Compound; Space group; System; Functional; Remark; Formation energy E_f [eV]
ordered ZrBr₁.₅Cl₁.₅; P-62m; neutral missing zirconium atom, 24 atoms per supercell, pure elements as reference; BEEF-vdW; doubtful: it includes the strain energy of another functional's geometry; 0.97
BaScP; P4/nmm; neutral scandium antisite on the barium site, 24 atoms per supercell, pure elements as reference; MACE-MPA-0 (machine-learned potential); -; 1.20
InCuGa2O4; C2/m; neutral Ga-on-Cu antisite, 32-atom cell, from the pure elements; PET-OMAD-S (machine-learned potential); -; -0.89
Mg₂Pb₃S₃Se₂; Cm; neutral missing lead atom (site 1 of 3), 30 atoms per supercell, pure elements as reference; DFT (LDA); doubtful: it includes the strain energy of another functional's geometry; 2.50
ordered ZrS₁.₅Te₀.₅; C2/m; neutral missing sulfur atom (site 1 of 3), 36 atoms per supercell, pure elements as reference; r2SCAN+D3(BJ); -; 3.92
K₂AgCoH₆; P-3m1; neutral missing potassium atom, 30 atoms per supercell, pure elements as reference; DFT-r2SCAN; -; 3.04
ordered Sn₀.₁Si₀.₄Ge₀.₅; R3m; neutral interstitial lithium atom, 30 atoms per supercell, pure elements as reference; vdW-DF3-opt2; doubtful: it includes the strain energy of another functional's geometry; 0.14
AuAg3; C2/m; neutral Ag vacancy (next to 9 Ag and 3 Au), 36-atom cell, Ag-rich; vdW-DF-C09; doubtful: it includes the strain energy of another functional's geometry; 1.30
Hf2GaN; P63/mmc; neutral Ga interstitial, 32-atom cell, from the pure elements; DFT-HSE06; doubtful: it includes the strain energy of another functional's geometry; 0.86
UNI; -; neutral missing iodine atom in a sheet, 24 atoms per supercell, pure elements as reference; DFT-PBEsol; -; 2.88
K₂HgSnSe₄; I-42m; neutral missing potassium atom, 32 atoms per supercell, pure elements as reference; SCAN+rVV10; doubtful: it includes the strain energy of another functional's geometry; 3.60
W2IrRh; I4/mmm; neutral W-on-Rh antisite, 32-atom cell, from the pure elements; DFT-HSE06; doubtful: it includes the strain energy of another functional's geometry; 2.00
Ca₂Rh₃Zn; R-3m; neutral rhodium antisite on the zinc site, 24 atoms per supercell, pure elements as reference; r2SCAN+D3(BJ)-ATM; -; 0.09
GeSeTe; C2; neutral tellurium antisite on the selenium site, 36 atoms per supercell, pure elements as reference; MACE-MPA-0+D3(BJ) (machine-learned potential); -; 0.48
ZnInF₅; C2/c; neutral indium antisite on the zinc site, 28 atoms per supercell, pure elements as reference; DFT-HSE06; doubtful: it includes the strain energy of another functional's geometry; 1.88
In₂Al; Fddd; neutral native aluminum interstitial, 36-site supercell, μ_In at the In-rich limit; PET-OMAD-S (machine-learned potential); -; 0.31
Be₁₇Ta₂; R-3m; neutral beryllium antisite on the tantalum site, 38-site supercell, μ_Ta at the Ta-rich limit; DFT-PBEsol; -; 2.66
GaAl₆N₃P₄; R3m; neutral phosphorus antisite on the nitrogen site (next to 3 Al and 1 Ga), 42 atoms per supercell, pure elements as reference; DFT-PBEsol; -; -0.09
zinc-blende InAs; F-43m; neutral In vacancy, 32-atom cell, In-rich; DFT-PBEsol; doubtful; 3.34
Sr₂PdNi₃As₄; P-4m2; neutral native arsenic interstitial, 30 atoms per supercell, pure elements as reference; PET-OMat-S (machine-learned potential); -; 1.95
ordered Mg₀.₂₅Cd₀.₇₅Se₀.₂₅Te₀.₇₅; R3m; neutral missing selenium atom, 32 atoms per supercell, pure elements as reference; DFT-HSE06; doubtful: it includes the strain energy of another functional's geometry; 3.74
BaInO3; Pm-3m; neutral Ba vacancy, 35-atom cell, from the pure elements; DFT-PBEsol; -; 9.32
Sn3Ge4S3Te4; Cm; neutral S vacancy (site 1 of 3), 42-atom cell, from the pure elements; DFT-HSE06; doubtful: it includes the strain energy of another functional's geometry; 2.27
CoNiW₂P₄; P-3m1; neutral missing nickel atom, 32 atoms per supercell, pure elements as reference; SevenNet-l3i5 (machine-learned potential); -; 0.58